- rhombohedral FrLuSe2 (R-3m), +1.6% equibiaxial strain in (10-10): SCAN+rVV10 mean atomic volume 31.9 Å³ per atom
- hexagonal CsBrF2 (P6_3/mmc): HSE06+BSE ground-state direct-exciton binding energy 4.069 eV
- Ru2PtNi (Cmmm), +1.6% biaxial strain in the (100) plane: HSE03 theoretical VBM–CBM gap 0.00 eV
- tetragonal AuInTe2 (P-4m2): PBEsol wavenumber of the lowest-lying optical phonon at the Brillouin zone centre (negative if imaginary) 24.54 cm⁻¹
- tetragonal VRuPt2 (P4/mmm), constrained to the VFePt2 lattice: r²SCAN+rVV10 near-Fermi-level density of states (DOS, window half-width ≈ 0.2 eV) 0.974 states/eV per atom, average electron speed at the Fermi level 3.122 10⁵ m/s
- KAuS (Pnma): SCAN+rVV10 (remark: doubtful: it includes the strain energy of another functional's geometry) formation energy from the elements -0.89 eV/atom
- Sr2NiCuSb2 (P-6m2), +1.2% biaxial strain in the (0001) plane: TASK near-Fermi-level density of states (DOS, window half-width ≈ 0.2 eV) 0.569 states/eV per atom
- Rb2NaAgTiSe4 (C222): AM05 direction-averaged hole mass mh (harmonic mean) 0.945 m0, largest normal-mode wavenumber at the simulation cell's Brillouin-zone center 327.5 cm⁻¹